- Zintl phase NaTl: r2SCAN CIELAB lightness 87, CIE a* 2, CIE b* 4, C* 4
- Na3Eu3AlP4 (P63mc): r2SCAN computed energy gap for the semiconducting spin direction 1.51 eV
- LaYAl (P-6m2): r2SCAN E_form -0.27 eV atom⁻¹
- C12H12NaO12Tb (C2221): r²SCAN+rVV10 shifted to the HSE06 gap static refractive index n(0) 1.68, electronic dielectric constant 2.82, real part of the complex refractive index at 589 nm 1.71, static electronic birefringence 0.205, Δn at 589 nm 0.243, νd 26